DFT results

Within r2SCAN+rVV10, the reaction O-H* + Al(iBu)3 → O-Al(iBu)2* + isobutane (first ligand exchange) on (101) surface of α-cristobalite SiO₂ with 4.9 Q³ silanols per nm² (1.63 nm² supercell) (remark: charges from the smooth valence density) is found to have a q_Bader(reacting H) at the TS of 0.56 e, a q_Bader(reacting Al) at the TS of 2.31 e and a q_Bader(reacting C) at the TS of -0.61 e. Within DFT-r2SCAN, Cl at a vacancy trap on the C sublattice of vanadium aluminium carbide (#194) (Cl in 6-fold V coordination) (remark: not checked against measurements) is found to have a binding energy of interstitial chlorine to the vacancy excluding ZPE (positive for attraction) of 2.11 eV and a binding energy Eb between the vacancy and the Cl interstitial (zero-point vibrations included, positive if binding is favourable) of 2.09 eV. A H interstitial paired with a H interstitial (Hᵢ–Hᵢ) in zinc blende ZnS (charge 0, D2d symmetry, local vibrational mode: the 3rd highest of 4, mainly a rattling of the whole H2 molecule) was studied in DFT-r2SCAN, where its KE(H)/KE(mode) for one of the defect's two H atoms equals 0.48, its fraction of the mode's kinetic energy on the other of the two defect H atoms equals 0.48 and its vibration angle from a ⟨100⟩ direction for the other defect H atom equals 1 °. Within DD-r2SCAN, a F dopant on an O site paired with a Lu dopant on a Hf site (FO–LuHf) in baddeleyite-type hafnium(IV) oxide (minimum-energy configuration at every charge state) (remark: the supercell may bias an open shell's anisotropy; not checked against measurements) is found to have a formation energy shift per percent of tensile biaxial (001) strain, q = -1, at EF = EV of -115 meV/% and a formation energy change per unit tensile strain under [100] uniaxial stress, q = -1, EF at the valence band maximum of -110 meV/%. Within HSE06 on r2SCAN geometries, 4H-SiC (space group P6₃mc) in which Mn replaces 2.78% of the Si atoms (1.3×10²¹ cm⁻³) (periodically repeated neutral dopants, k site coordinated by 4 C, r2SCAN lattice constants of the pristine host, site symmetry 3m, no SOC) (remark: not checked against measurements; another form is close in energy, and other methods may prefer it) is found to have a Mn character of the CBM of 14 % and a minority-spin CBM minus majority-spin CBM of -0.168 eV. A Cr dopant on an In site (CrIn) in indium monoarsenide (q = +1, S = 2/2, without phonon–carrier scattering, n_def = 1×10²⁰ cm⁻³) was studied in HSE06 (partly with r2SCAN force constants) + T-matrix and Boltzmann transport (remark: the same calculation in r2SCAN missed its lab check on dopants that give free carriers; the defect's scattering is probably a little low; leaves out scattering by the defect's spin or reorientation), where its 300 K lattice thermal conductivity with phonon MFPs boundary-limited to 20 nm equals 2.81 W/(m K), its 300 K lattice thermal conductivity with phonon MFPs boundary-limited to 100 nm equals 5.63 W/(m K) and its 300 K lattice thermal conductivity with phonon MFPs boundary-limited to 1000 nm equals 10.8 W/(m K). A Mg dopant on an In site paired with a Mg dopant on an In site (MgIn–MgIn) in bixbyite diindium trioxide (#206) (charge -1, spin 1/2, on the In site with 6 O at a mean 2.18 Å and the In site with 6 O at a mean 2.19 Å, about C1 symmetry, nucleus: In with 6 O at 2.14 to 2.24 Å, 4.69 Å from the atom with the most spin) was studied in DFT-HSE06 (remark: this charge is never the stable one), where its e²Qq/h of ¹¹⁵In equals -84.6 MHz, its asymmetry parameter η equals 0.84, its atomic spin population (Voronoi partitioning) equals 0.001 electrons, its Ns↑ − Ns↓ in the atom's PAW sphere equals -0.001 electrons and its atomic d spin population ρd (PAW sphere) equals 0.002 electrons. Within ωB97X-D3(BJ), the transition state of the gas-phase protolysis RhCp(CO)2 + CH3SH → Rh(CH3S)(CO)2 + CpH (singlet path) is found to have a length of the Rh-C bond being cleaved of 2.35 angstrom, a Mayer bond order of the breaking Rh–C bond of 0.60, a length of the H-S bond being cleaved of 1.68 angstrom, a Mayer bond order of the breaking H–S bond of 0.43, a forming Rh–S bond length of 2.34 angstrom and a Mayer bond order (MBO) of the Rh–S bond being formed of 0.68. A Ti atom (bonded to 5 N at 2.08 to 2.14 Å and 1 O at 2.09 Å; bonded to the added O; 2.1 Å into the electrode from the electrode's outer plane) at O on N's site (in the electrode's outer plane) in a stack of m-ZrO₂(010) with TiN(001) top and bottom electrodes was studied in LAK ΔSCF on r2SCAN geometries (remark: atoms' shifts narrowly missed their lab check; one small model of the interface; the stack has a lower, rebuilt form; the stack's own moments are left out), where its Ti 2p binding energy shift with respect to the same atom without the defect equals 0.11 eV. the reaction BH3* → BH2* + H* on Mo(321) precovered with 7.2 Cl per nm² (1.11 nm² cell) was studied in RPBE//rev-vdW-DF2 (remark: not checked against measurements; the layer rearranges into a higher form than its reference, and a lower one may exist), where its surface reaction energy ΔE, each adsorbate in its own cell equals -0.38 eV. Within r2SCAN+rVV10, acetic acid adsorbed on a free monolayer of MoSe2 (molecularly adsorbed at 0.66 per nm²) is found to have a nearest nonbonded approach of adsorbate H to surface Se of 3.06 angstrom, a maximum change in C–O bond length upon adsorption of -0.003 angstrom, a maximum change in C–H bond length upon adsorption of 0.002 angstrom and a maximum change in O–H bond length upon adsorption of 0.001 angstrom. Within DFT-HSE06, an N vacancy with added H and F near the interface of Si3N4 on the polar faces of GaN (1.2 Å into amorphous Si₃N₄ from interface 1 (Ga face, (0001), of GaN)) (remark: one site in one model) is found to have a total spin moment in charge state -1 of 0.00 μ_B.